{"compound": "LaPt₃Al₂", "space_group": "#63", "method": "HSE", "calculated electronic band gap [eV]": 0.00}
{"compound": "tungsten digermanide", "space_group": "#62", "system": "(100) surface, 9.5 Å film", "method": "r²SCAN", "calculated electronic band gap [eV]": 0.00}
{"compound": "CaMgTaN₃", "space_group": "#11", "system": "(100) surface, 11.5 Å film", "method": "r²SCAN", "calculated electronic band gap [eV]": 0.80}
{"compound": "Sn₃Ge₂Se₁₀", "space_group": "#12", "system": "freestanding sheet, 2 layers", "method": "HSE12", "calculated electronic band gap [eV]": 1.10}
{"compound": "Co₂AgCu", "space_group": "#166", "system": "(112̄0) surface, 3.9 Å film", "method": "r²SCAN", "calculated electronic band gap [eV]": 0.00}
{"compound": "K₃ScH₆", "space_group": "#12", "method": "evGW0@PBEsol", "calculated electronic band gap [eV]": 6.33}
{"compound": "MnCoGa", "space_group": "I4mm", "system": "(110) surface, 10.4 Å film", "method": "HSE", "calculated electronic band gap [eV]": 0.00}
{"compound": "Ti₂ZrMoS₈", "space_group": "#12", "method": "rVV10", "calculated electronic band gap [eV]": 0.00}
{"compound": "ScVP₂O₈", "space_group": "#12", "method": "HSE", "calculated electronic band gap [eV]": 3.39}
{"compound": "Sc₃ZnAl₃Ge₂", "space_group": "#189", "method": "HISS", "calculated electronic band gap [eV]": 0.00}
{"compound": "CaMgPt₂Al", "system": "(100) slab, about 10 Å thick", "method": "HSE", "calculated electronic band gap [eV]": 0.00}
{"compound": "Ti₄SiBi₂", "system": "(101) slab, about 9 Å thick (on the ordered crystal's own axes), with Hf for the outermost Ti", "method": "r²SCAN", "calculated electronic band gap [eV]": 0.00}
{"compound": "Sc₆Au₅Ga", "space_group": "#65", "system": "(010) surface, 7.1 Å film", "method": "GGA-PBEsol", "calculated electronic band gap [eV]": 0.00}
{"compound": "K₄HgP₂", "space_group": "#166", "system": "(112̄0) surface, 11.2 Å film", "method": "WC", "calculated electronic band gap [eV]": 0.74}
{"compound": "TiPd2In", "space_group": "Fm-3m", "system": "(110) surface, 11.2 Å film", "method": "HSE", "calculated electronic band gap [eV]": 0.00}
{"compound": "LaAgF₄", "space_group": "#123", "system": "(101) surface, 13.2 Å film", "method": "r²SCAN", "calculated electronic band gap [eV]": 3.33}
{"compound": "CeH₂P₂O₆", "space_group": "#164", "method": "rVV10", "calculated electronic band gap [eV]": 1.31}
{"compound": "Nb3GaN", "space_group": "Cmcm", "method": "HSE", "calculated electronic band gap [eV]": 0.00}
{"compound": "Ta₄Nb₂Mo", "space_group": "#65", "method": "HSE", "calculated electronic band gap [eV]": 0.00}
{"compound": "GeSi2C3", "space_group": "Cm", "method": "r²SCAN", "calculated electronic band gap [eV]": 0.73}
{"compound": "Ca₂GaAl₂", "space_group": "#12", "method": "HSE", "calculated electronic band gap [eV]": 0.00}
{"compound": "Y₃Cu₄SiGe₃", "space_group": "#44", "method": "GGA-PBEsol", "calculated electronic band gap [eV]": 0.00}
{"compound": "Cu₁₁Al", "space_group": "#189", "method": "HSEsol", "calculated electronic band gap [eV]": 0.00}
{"compound": "Ti₂Cr₂C₃", "space_group": "#12", "method": "DFT-LDA", "calculated electronic band gap [eV]": 0.00}